Calculated properties

When (Ta₂O₅)₀.₄₄₉(HfO₂)₀.₅₅₁ glass is calculated with r2SCAN (remark: a learned potential made the glass), the static dielectric constant is 17.964.
We ran r2SCAN on amorphous Si76Al24 oxynitride with 72% N (remark: a learned potential made the glass) and found that its static dielectric constant is 8.414.
We ran r2SCAN on amorphous La31Zr31Y20Ta18 oxide (remark: a learned potential made the glass) and found that its static dielectric constant is 21.419.
We ran r2SCAN on Si₄₄Se₅₆ glass (remark: a learned potential made the glass) and found that its static dielectric constant is 6.974.
When (Nb₂O₅)₀.₂₃₅(TiO₂)₀.₃₄₆(WO₃)₀.₂₂₂(ZrO₂)₀.₁₉₈ glass is calculated with r2SCAN (remark: a learned potential made the glass), the static dielectric constant is 22.977.
We ran r2SCAN on Si₅₂C₄₈ glass (at.%, 2.292 g/cc) (remark: a learned potential made the glass) and found that its static dielectric constant is 12.517.
We ran r2SCAN on (B₂O₃)₀.₅₂(Al₂O₃)₀.₄₈ glass (remark: a learned potential made the glass) and found that its static dielectric constant is 5.816.
We ran r2SCAN on Si₀.₇Al₀.₁₆Zr₀.₁₄ON₀.₆₁₃ glass (remark: a learned potential made the glass) and found that its static dielectric constant is 8.118.
When amorphous Si82Zr18 oxide is calculated with r2SCAN (remark: a learned potential made the glass), the static dielectric constant is 5.424.
We ran r2SCAN on amorphous C43Si39N18 at 2.708 g/cm³ (remark: a learned potential made the glass) and found that its static dielectric constant is 11.720.
We ran r2SCAN on amorphous Ge54Ti40Hf6 oxide (remark: a learned potential made the glass) and found that its static dielectric constant is 11.526.
When amorphous Si95B5 oxynitride with 80% N is calculated with r2SCAN (remark: a learned potential made the glass), the static dielectric constant is 7.938.
We ran r2SCAN on (Al₂O₃)₀.₂₅₈(HfO₂)₀.₂₅₂(TeO₂)₀.₄₉₁ glass (remark: a learned potential made the glass) and found that its static dielectric constant is 13.464.
We ran r2SCAN on amorphous Si90Ba10 oxynitride with 71% N (remark: a learned potential made the glass) and found that its static dielectric constant is 8.813.
When (ZrO₂)₀.₂₃(SiO₂)₀.₂₁(TeO₂)₀.₅₆ glass is calculated with r2SCAN (remark: a learned potential made the glass), the static dielectric constant is 15.803.
We ran r2SCAN on Al₀.₅₈Sr₀.₄₂O₀.₆₁₈N₀.₄₄₈ glass (remark: a learned potential made the glass) and found that its static dielectric constant is 12.334.
When (SiO₂)₀.₇₀₃(B₂O₃)₀.₀₉₉(MgO)₀.₁₉₈ glass is calculated with r2SCAN (remark: a learned potential made the glass), the static dielectric constant is 4.655.
When Si₀.₇La₀.₂₅Mg₀.₀₅O₀.₇₁₃N₀.₇₄₂ glass is calculated with r2SCAN (remark: a learned potential made the glass), the static dielectric constant is 13.020.
We ran r2SCAN on (GeO₂)₀.₉₃(ZnO)₀.₀₇ glass (remark: a learned potential made the glass) and found that its static dielectric constant is 6.086.
We ran r2SCAN on Ge₈As₂₈Se₅₉S₅ glass (remark: a learned potential made the glass) and found that its static dielectric constant is 9.922.
We ran r2SCAN on (ZnO)₀.₇₁(MgO)₀.₂₉ glass (remark: a learned potential made the glass) and found that its static dielectric constant is 11.589.
When (GeO₂)₀.₇₁₃(Nb₂O₅)₀.₁₄₉(HfO₂)₀.₁₃₈ glass is calculated with r2SCAN (remark: a learned potential made the glass), the static dielectric constant is 10.616.
We ran r2SCAN on Ga₁₉Sb₂₄Se₅₀S₇ glass (remark: a learned potential made the glass) and found that its static dielectric constant is 21.584.
When amorphous Hf62Y38 oxide is calculated with r2SCAN (remark: a learned potential made the glass), the static dielectric constant is 19.270.
When Si₀.₇₉B₀.₁₂Ba₀.₀₉O₁.₃₆₈N₀.₃₂₁ glass is calculated with r2SCAN (remark: a learned potential made the glass), the static dielectric constant is 5.661.
We ran r2SCAN on Ge₁₀As₁₇Se₇₃ glass (remark: a learned potential made the glass) and found that its static dielectric constant is 9.123.
When (Nb₂O₅)₀.₅₃(La₂O₃)₀.₄₇ glass is calculated with r2SCAN (remark: a learned potential made the glass), the static dielectric constant is 23.041.
We ran r2SCAN on amorphous Ti59Nb28Si13 oxide (remark: a learned potential made the glass) and found that its static dielectric constant is 20.907.
We ran r2SCAN on Si₀.₇₈B₀.₁₄Ca₀.₀₈O₀.₂₉₃N₁.₀₃₈ glass (remark: a learned potential made the glass) and found that its static dielectric constant is 8.351.
When amorphous Hf44Y36Ta20 oxide is calculated with r2SCAN (remark: a learned potential made the glass), the static dielectric constant is 18.931.
We ran r2SCAN on amorphous Si75Ti14Ca11 oxide (remark: a learned potential made the glass) and found that its static dielectric constant is 5.871.
When Ge₄₉Se₅₁ glass is calculated with r2SCAN (remark: a learned potential made the glass), the static dielectric constant is 20.322.